First-principles data

Formula & Case & Functional & Remark & Result \\
\hline
clean GaN(11-20) & reaction SiH4(g) → SiH3* + H* (dissociative adsorption; SiH3 goes to the N atom and H to the Ga atom) at two bonded surface atoms (bare Ga and bare N), 1.14 nm² cell & r2SCAN+rVV10 & - & zero-point correction to the activation barrier (from the adsorbed state) -0.02 eV; zero-point correction to the transition-state energy (relative to the separated reactants) 0.03 eV; zero-point correction to the adsorption energy before reaction 0.05 eV; zero-point correction to the reaction energy (from the separated reactants to the product) 0.06 eV \\
a free-standing (111) film of 5 cation layers cut from monoclinic (P21/c) Hf0.5Zr0.5O2 & Hf and Zr in alternate planes, at -1.5% biaxial strain, bare & r2SCAN+rVV10 & this method missed its lab check & change from the bulk in the spacing between cation layers 1 and 2 (counted from the face with the higher vacuum level) 0.2 %; change from the bulk in the spacing between cation layers 2 and 3 (counted from the face with the higher vacuum level) 0.5 %; change from the bulk in the spacing between cation layers 3 and 4 (counted from the face with the higher vacuum level) 0.5 %; change from the bulk in the spacing between cation layers 4 and 5 (counted from the face with the higher vacuum level) 0.2 % \\
O$_2$(a) → 2 O(a) step on a Mo$_3$Si(110) slab with Si termination & - & harmonic transition-state theory on r2SCAN+rVV10//rev-vdW-DF2 & the same calculation in rev-vdW-DF2 missed its lab check on barriers; a lower minimum than the products' lies just after the saddle; it probably has a faster way to split & log10 of the backward rate constant in s⁻¹ (300 °C, per site at unit coverages) -20.3 \\
AlN, layered hexagonal, buckling suppressed by constraint, cation-site dopants Mg (25%) and Ti (25%) & no applied stress, one SQS realization with cell contents Al$_{24}$Mg$_{12}$Ti$_{12}$N$_{48}$ & r²SCAN & not checked against measurements & energy relative to the wurtzite phase 25.2 meV per formula unit \\
cleavage of the Si–Ge bond by aqueous OH⁻ in the SiH$_2$(OH)-Ge(GeH$_3$)$_3$ cluster model of SiGe & with 3 extra explicit water molecules and 1 M etchant, via an associative route & LC-ωPBE-D3(BJ)/SMD//B3LYP-D4 & this method missed its lab check & Gibbs energy of the reactant complex relative to the separated reactants (25 °C) -8.0 kJ/mol; Gibbs energy of the first transition state relative to the separated reactants (Si-O forms, 25 °C) 48.1 kJ/mol; Gibbs energy of the first intermediate relative to the separated reactants (adduct, 25 °C) 17.5 kJ/mol; Gibbs energy of the second transition state relative to the separated reactants (Si-Ge breaks, 25 °C) 34.0 kJ/mol; Gibbs energy of the second intermediate relative to the separated reactants (with the bond broken and a new group on the center, 25 °C) -24.0 kJ/mol; Gibbs energy of the third transition state relative to the separated reactants (H transfer, 25 °C) -2.6 kJ/mol \\
non-crystalline Ga-Zn oxide of metal composition Ga:Zn = 2:1 & H atom (neighbours Ga at 1.60 Å (which has 3 O), Zn at 1.80 Å (3 O); nearest O at 2.75 and 2.75 Å) at interstitial H (charge -1; as H on metal; nearest metals Ga at 1.6 Å, Zn at 1.8 Å, Ga at 2.9 Å, Ga at 3.2 Å and Zn at 3.2 Å) & r²SCAN & such values missed their lab check, which had only other elements; a learned potential made the glass; usually not the lowest form at this charge; includes a lasting rearrangement of the glass & quadrupole coupling C_Q of ²H 0.064 MHz; field-gradient asymmetry η 0.49 \\
the gas-phase reaction BCl3(NH2Me) → BCl3 + MeNH2 & - & ωB97M(2)//PBE0-D3(BJ) & this method missed its lab check & bond dissociation enthalpy at 298 K 128.5 kJ/mol \\
amorphous mixed oxide of indium, gallium and zinc in the atomic proportions 2:1:1 & In atom (bonded to 5 O at 2.05 to 2.27 Å), defect-free, melt-quenched sample 1 & r2SCAN with semicore states & such values missed their lab check, which had only other elements; a learned potential made the glass & quadrupole coupling C_Q of ¹¹⁵In -303 MHz \\